GdOBr [P4/nmm] by HSE -> maximum site-projected spin moment 6.816 μ_B
Co₂Sn₃ [P3̄m1, no. 164] by HSE -> theoretical band-gap energy 0.00 eV
MnHfN₂ [P3m1, no. 156] by GGA-PBEsol (remark: without LO-TO splitting) -> ω_max(Γ) 713 cm⁻¹
ReSSe [P3m1, no. 156] by rVV10 -> formation energy per atom -0.19 eV atom⁻¹
CuBC4N4 [P-43m], -2.4% biaxial strain in the (001) plane, other dimensions held by r2SCAN+D4 -> orientationally averaged electronic relative permittivity εr,∞ 3.253, n∞ (orientational average) 1.804, linear birefringence (e-ray index minus o-ray index) 0.018
L12 TiNi₃ [Pm3̄m, no. 221] by HSE -> lowest zone-center optical phonon frequency (negative if imaginary) 189.1 cm⁻¹
CrRu2Pb [R-3m] by GGA-PBEsol -> formation energy per atom 0.36 eV atom⁻¹
Lu₄SiGe₃O₁₄ [R3̄m, no. 166] by PBEsol0 -> theoretical band-gap energy 6.23 eV
Cu2Ga2STe3 [C2], +5.4% shear strain between [100] and [010] by r²SCAN (remark: without LO-TO splitting) -> ω_max(Γ) 313 cm⁻¹
SiGeSe4O12 [P-1] by optPBE-vdW (remark: doubtful) -> hole effective mass (harmonic mean over directions) 4.818 m₀
Be₂Ge₂PBiAs₂ [C2, no. 5] by HSE -> hole effective mass (harmonic mean over directions) 0.166 m₀, enthalpy of mixing ΔH_mix from the C2 end members Be₂Ge₂PAs₃ and Be₂Ge₂PBi₃ 23.11 meV per atom
MgCdTe₂ [P4̄m2, no. 115], -1.2% equibiaxial strain in (001) by evGW0@r2SCAN -> theoretical smallest valence-to-conduction band gap at the same k-point 2.811 eV
Cu4Mg2SiGeS8 [Pm] by SevenNet-l3i5 (machine-learned potential) -> compression modulus 69 GPa
AuLiCu2 [P4/mmm] by HSE -> theoretical band-gap energy 0.00 eV
Na₂AcBiSe₄ [P2/m, no. 10] by HSE -> a 7.475 Å, b-axis length 4.353 Å, unit-cell edge length c 7.518 Å, density ρ 5.751 g/cm^3, average nearest-neighbor distance 3.016 Å, conventional unit cell angle β 109.6 °
Ba₄SeS₂Te [Pmmm, no. 47], uniaxial strain ε = +1% along [001] by MACE-MPA-0 (machine-learned potential) -> E_strain 0.604 meV per atom, uniaxial stress (tension positive) 0.518 GPa